- (10-10)-oriented TiRhAs surface [P-62m], t_film = 22.3 Å: GGA-PBEsol surface formation energy 2.17 J/m^2
- CaCu2Al [R3m], (11-20) surface, 6.3 Å film: HSE06 (remark: doubtful: it includes the strain energy of another functional's geometry) surface formation energy 1.05 J/m^2
- (100)-oriented LaRu2Ge2 surface [I4/mmm], t_film = 8.5 Å: GGA-PBEsol surface formation energy 1.96 J/m^2
- (010)-oriented Ca3Pt4Si2 surface [C2/m], t_film = 4.2 Å: HSE06 (remark: doubtful: it includes the strain energy of another functional's geometry) surface formation energy 1.06 J/m^2
- (100)-oriented Zn2GaPN4 surface [I-4], t_film = 4.5 Å: GGA-PBEsol surface formation energy 2.37 J/m^2
- (001)-oriented CaMgAuAl surface [C2/m], t_film = 15.1 Å: HSE06 (remark: doubtful: it includes the strain energy of another functional's geometry) surface formation energy 0.95 J/m^2
- (110)-oriented Ti4NbRu5 surface [P4/mmm], t_film = 8.7 Å: BLYP (remark: doubtful: it includes the strain energy of another functional's geometry) surface formation energy 1.90 J/m^2
- (11-20)-oriented RbMgCrBr6 surface [P312], t_film = 13.3 Å: HSE06 surface formation energy 0.18 J/m^2
- (101)-oriented V8Sn surface [I4/mmm], t_film = 11.5 Å: r2SCAN+SOC (remark: doubtful: it includes the strain energy of another functional's geometry) surface formation energy 2.34 J/m^2
- (010)-oriented Hf2S3 surface [C2/m], t_film = 10.6 Å: MACE-MPA-0 (machine-learned potential) surface formation energy 0.53 J/m^2
- (001)-oriented YAgS2 surface [P-42_1m], t_film = 8.2 Å: HSE06 surface formation energy 0.53 J/m^2
- (100)-oriented ScAu8Ag2 surface [C2/m], t_film = 14.3 Å: r²SCAN surface formation energy 1.05 J/m^2